r2SCAN gives an In atom (bonded to 5 O and 1 H; to 6 O without the defect; 2.02 Å from the defect) at an O vacancy holding one H (charge +1; as H on metal; the missing O was bonded to 2 In and 1 Ga; nearest metals Ga at 1.9 Å, In at 2.0 Å, In at 2.4 Å, Ga at 3.3 Å and Zn at 3.4 Å) in a-InGaZnO4 obtained at a quenching rate of 3 K ps⁻¹ (remark: such values missed their lab check, which had only other elements; a learned potential made the glass) an indium-115 quadrupolar coupling C_Q of -154 MHz and a quadrupole asymmetry parameter η of 0.76.